DFT results

NaLiTaNbTe4 (C2/m) by DFT-HSE06 → calculated bandgap energy 0.8 eV